With r2SCAN meta-GGA, we obtain for LuBi2O4Br in No. 123 an electron mass (in the ab plane) of 0.22 m_e and an electron mass (along c) of 0.45 m_e. With r2SCAN meta-GGA, we obtain for La3MgAlS7 in P63 an electron mass (in the ab plane) of 1.2 m_e and an electron mass (along c) of 1.1 m_e. Calculations on C12H12N2O4 in No. 9 with r²SCAN+rVV10 yield an electron mass (along a) of 11 m_e. With r²SCAN+U, we obtain for SrFeO3 in C2/m an electron mass (at 2° from the normal to the ab plane) of 11 m_e, an electron mass (at 2° from a) of 32 m_e and an electron mass (along b) of 37 m_e. With r2SCAN meta-GGA, we obtain for β-PbTeO3 an electron mass (in the ab plane) of 0.80 m_e and an electron mass (along c) of 1.1 m_e. With r2SCAN meta-GGA, we obtain for TlCuGaF6 in No. 5 an electron mass (at 8° from [101]) of 18 m_e and an electron mass (along b) of 30 m_e. With r2SCAN meta-GGA, we obtain for Pu2Cl3F2 in No. 12 an electron mass (at 25° from [101]) of 4.6 m_e and an electron mass (along b) of 22 m_e. With r2SCAN meta-GGA, we obtain for Cs2TlBiO4 in I-4 an electron mass (in the ab plane) of 0.77 m_e and an electron mass (along c) of 4.4 m_e. Calculations on Pt2IrO6 in No. 12 with r²SCAN+rVV10 yield an electron mass (at 24° from [101]) of 1.6 m_e, an electron mass (along b) of 5.8 m_e and an electron mass (at 18° from [10−1]) of 8.1 m_e. Calculations on AgMnAs2O7 in No. 5 with r²SCAN+U yield an electron mass (at 24° from [101]) of 1.4 m_e, an electron mass (along b) of 2.0 m_e and an electron mass (at 3° from [10−1]) of 10 m_e. With r²SCAN+rVV10, we obtain for Fr2VSe2S in No. 12 an electron mass (at 18° from the normal to the ab plane) of 3.4 m_e, an electron mass (at 18° from a) of 7.1 m_e and an electron mass (along b) of 14 m_e. Calculations on Rb2Ag2US4 in No. 12 with r²SCAN+rVV10 yield an electron mass (at 6° from a) of 2.0 m_e, an electron mass (along b) of 2.9 m_e and an electron mass (at 6° from the normal to the ab plane) of 9.4 m_e. With r²SCAN+rVV10, we obtain for Rb2YPuTe4 in No. 10 an electron mass (at 17° from the normal to the bc plane) of 18 m_e and an electron mass (along b) of 23 m_e. Calculations on HgCdS2 in No. 33 with r²SCAN+rVV10 yield an electron mass (along c) of 0.096 m_e, an electron mass (along b) of 0.10 m_e and an electron mass (along a) of 0.10 m_e. With r2SCAN meta-GGA, we obtain for Sr4N2BrCl in No. 166 an electron mass (in the ab plane) of 0.55 m_e and an electron mass (along c) of 0.57 m_e. With r2SCAN meta-GGA, we obtain for Mg14CdZnO16 in No. 47 an electron mass (along a) of 0.35 m_e, an electron mass (along b) of 0.36 m_e and an electron mass (along c) of 0.39 m_e. Calculations on Ba4RhAsBr2 in P2/m with r²SCAN+rVV10 yield an electron mass (at 3° from [101]) of 0.35 m_e, an electron mass (along b) of 0.47 m_e and an electron mass (along [10−1]) of 12 m_e. Calculations on Fe(NH3)2C2O4 in No. 15 with r²SCAN+U+rVV10 yield an electron mass (along c) of 2.4 m_e and an electron mass (along b) of 7.1 m_e. With r2SCAN meta-GGA, we obtain for Cd3V2O8 in Cmce an electron mass (along c) of 2.5 m_e, an electron mass (along a) of 2.8 m_e and an electron mass (along b) of 3.5 m_e. Calculations on MgZn(SO4)2 in P21/c with r2SCAN meta-GGA yield an electron mass (along b) of 0.49 m_e, an electron mass (at 15° from c) of 0.53 m_e and an electron mass (at 15° from the normal to the bc plane) of 0.71 m_e. Calculations on Cs3CrF6 in No. 12 with r²SCAN+U yield an electron mass (at 15° from the normal to the ab plane) of 5.4 m_e and an electron mass (across that direction) of 5.9 m_e. With r²SCAN+rVV10, we obtain for C17H9F4N in No. 2 an electron mass (at 3° from b) of 7.1 m_e, an electron mass (at 25° from [101]) of 32 m_e and an electron mass (at 21° from [10−1]) of 49 m_e. With r2SCAN meta-GGA, we obtain for RbKH2Cl4 in No. 97 an electron mass (in the ab plane) of 0.45 m_e and an electron mass (along c) of 0.43 m_e. Calculations on Rb4La3PuSe8 in No. 166 with r²SCAN+rVV10 yield an electron mass (in the ab plane) of 8.2 m_e. With r2SCAN meta-GGA, we obtain for PmBN2 in No. 167 an electron mass (in the ab plane) of 0.77 m_e and an electron mass (along c) of 0.55 m_e. Calculations on C8H11N3O4 in No. 4 with r²SCAN+rVV10 yield an electron mass (along b) of 1.9 m_e and an electron mass (at 11° from the normal to the bc plane) of 36 m_e. Calculations on MgNi2IrO6 in No. 146 with r²SCAN+U yield an electron mass (in the ab plane) of 0.96 m_e and an electron mass (along c) of 3.4 m_e. Calculations on LaBiCu2O2S2 in No. 99 with r2SCAN meta-GGA yield an electron mass (in the ab plane) of 0.23 m_e and an electron mass (along c) of 0.97 m_e. With r2SCAN meta-GGA, we obtain for Mg7SCl12 in No. 148 an electron mass (in the ab plane) of 0.39 m_e and an electron mass (along c) of 0.40 m_e. With r²SCAN+rVV10, we obtain for C15H16N2O3S in P-1 an electron mass (along [1−10]) of 11 m_e and an electron mass (at 10° from [101]) of 47 m_e. Calculations on Cs3LiPu2S6 in No. 12 with r²SCAN+rVV10 yield an electron mass (along a) of 7.7 m_e and an electron mass (along b) of 11 m_e. With r2SCAN meta-GGA, we obtain for K3(S2O7)(HSO4) in No. 14 an electron mass (along b) of 0.54 m_e, an electron mass (at 2° from c) of 0.65 m_e and an electron mass (at 2° from the normal to the bc plane) of 0.68 m_e.